ordered BaIn0.5Ga3.5 [P-4m2, tetragonal], neutral missing Ga atom (v(Ga)) (site 4 of 5), 30-atom cell, μi = μi(pure element) by PET-OMat-S (machine-learned potential) → E_f 1.2 eV
GaRuY [P-6m2, hexagonal], neutral Ga antisite on the Y site (Ga(Y)), 36-atom cell, μi = μi(pure element) by PBEsol → E_f 1.5 eV
Sn4Ga3MgSr2 [P-4m2, tetragonal], neutral missing Sn atom (v(Sn)) (site 3 of 3), 30-atom cell, μi = μi(pure element) by r2SCAN (remark: doubtful: a label or description may not fit the structure that was computed) → E_f 0.7 eV
Ba2Al7Ge [P-4m2], neutral Al vacancy (site 4 of 5), 40-atom cell, from the pure elements by PET-MAD-S 1.6 (machine-learned potential) → E_f 1.1 eV
SnPdPt6 [P4/mmm, tetragonal], neutral Sn antisite on the Pd site (Sn(Pd)), 32-atom cell, μi = μi(pure element) by HSE06 (remark: doubtful: it includes the strain energy of another functional's geometry) → E_f -1.6 eV
Ir5Cr [Amm2, orthorhombic], neutral missing Cr atom (v(Cr)), Cr-rich case, periodic cell with 36 atoms by PBEsol → E_f 2.8 eV
In2AgMnSe4 [I-42m, tetragonal], neutral Ag antisite on the In site (Ag(In)), 32-atom cell, μi = μi(pure element) by SevenNet-l3i5 (machine-learned potential) → E_f 0.1 eV
Ga3In3P2As4 [P1, triclinic], neutral In antisite on the As site (In(As)) (site 1 of 4), 24-atom cell, μi = μi(pure element) by PET-MAD-S 1.6 (machine-learned potential) → E_f 2.3 eV
Cd3ZnSSe3 [Amm2], neutral Se vacancy (next to 2 Cd and 2 Zn), 32-atom cell, from the pure elements by r2SCAN → E_f 3.4 eV
HfSn2GeO8 [Cm], neutral O vacancy (site 6 of 8), 36-atom cell, from the pure elements by r²SCAN+rVV10 (remark: doubtful: it includes the strain energy of another functional's geometry) → E_f 5.5 eV
AgAu5 [Amm2, orthorhombic], neutral missing Ag atom (v(Ag)), Ag-rich case, periodic cell with 36 atoms by PET-OMat-S (machine-learned potential) → E_f 0.6 eV
ordered GaP0.75Sb0.25 [P3m1, trigonal], neutral P self-interstitial (P(i)), 32-atom cell, μi = μi(pure element) by PBEsol (remark: doubtful) → E_f 1.9 eV
Pt3Se4Te2, neutral missing Se atom (v(Se)) (site 1 of 4) in a sheet, 27-atom cell, μi = μi(pure element) by r2SCAN → E_f 2.1 eV
Ti6GaSn2 [P31m], neutral Sn interstitial, 27-atom cell, from the pure elements by PET-OMat-S (machine-learned potential) → E_f 3.3 eV
CsB3H8 [Cmcm, orthorhombic], neutral missing H atom (v(H)) (site 2 of 3), 72-atom cell, μi = μi(pure element) by r2SCAN → E_f 1.3 eV
Pb2FeTaO6 [Amm2], neutral Pb vacancy, 30-atom cell, from the pure elements by HSE06 (remark: not the ground state; doubtful: it includes the strain energy of another functional's geometry) → E_f 4.4 eV
CaSrPI [R3m, rhombohedral], neutral missing Sr atom (v(Sr)), 28-atom cell, μi = μi(pure element) by MS1 (remark: doubtful: it includes the strain energy of another functional's geometry) → E_f 4.6 eV
LaSrPSe [R3m, rhombohedral], neutral Se antisite on the P site (Se(P)), 28-atom cell, μi = μi(pure element) by HSE06 (remark: doubtful: it includes the strain energy of another functional's geometry) → E_f -1.2 eV
Ga4PdIr2Ba [R-3m, rhombohedral], neutral missing Ga atom (v(Ga)) (10-fold site), 32-atom cell, μi = μi(pure element) by r2SCAN → E_f 1.5 eV
AlAgZr2 [P4/mmm, tetragonal], neutral Zr antisite on the Ag site (Zr(Ag)), 32-atom cell, μi = μi(pure element) by PET-OMAD-S (machine-learned potential) → E_f 0.8 eV
Cd2ZnSSe2 [Pm], neutral Cd vacancy (site 2 of 4), 48-atom cell, from the pure elements by r²SCAN+D3(BJ)-ATM (remark: doubtful: it includes the strain energy of another functional's geometry) → E_f 3.5 eV
Al4Ag3 [R3, rhombohedral], neutral Ag antisite on the Al site (Ag(Al)) (site 1 of 2), Al-rich case, periodic cell with 28 atoms by MACE-MPA-0 (machine-learned potential) → E_f -0.1 eV
La2Be2O5 [C2/c, monoclinic], neutral missing O atom (v(O)) (site 3 of 4), 36-atom cell, μi = μi(pure element) by SevenNet-0 (machine-learned potential) → E_f 7.0 eV
Au4In7Bi [P-43m], neutral In vacancy (site 3 of 3), 24-atom cell, from the pure elements by AM05 (remark: doubtful: it includes the strain energy of another functional's geometry) → E_f 1.4 eV
MoW6Ta [Cmmm, orthorhombic], neutral missing Mo atom (v(Mo)), 32-atom cell, μi = μi(pure element) by r2SCAN → E_f 4.5 eV
Pb2Cd2S3Te [Pm], neutral Cd vacancy (next to 3 S and 1 Te), 32-atom cell, from the pure elements by r2SCAN (remark: doubtful) → E_f 2.6 eV
Ir2CoPt [R3m], neutral Ir vacancy (next to 9 Ir and 3 Pt), 36-atom cell, from the pure elements by PBEsol → E_f 1.6 eV
Hg5CdSTe5 [Cm, monoclinic], neutral Cd self-interstitial (Cd(i)), 36-atom cell, μi = μi(pure element) by optPBE-vdW (remark: doubtful: it includes the strain energy of another functional's geometry) → E_f 0.8 eV
AlGa4In2Sb7 [Imm2, orthorhombic], neutral Ga antisite on the In site (Ga(In)), 28-atom cell, μi = μi(pure element) by PET-OMat-S (machine-learned potential) → E_f -0.1 eV
Ga2Pt9Y [P4/mmm, tetragonal], neutral missing Pt atom (v(Pt)) (site 4 of 4), 24-atom cell, μi = μi(pure element) by r²SCAN+SOC (remark: doubtful: it includes the strain energy of another functional's geometry) → E_f 1.1 eV
Cu2SnBr6, neutral Cu-on-Sn antisite in a sheet, 36-atom cell, from the pure elements by PET-OMat-S+D3(BJ) (machine-learned potential) → E_f 2.2 eV
SnGe4Si7 [P3m1], neutral Si vacancy (site 2 of 7), 36-atom cell, from the pure elements by mBEEF (remark: doubtful: it includes the strain energy of another functional's geometry) → E_f 1.3 eV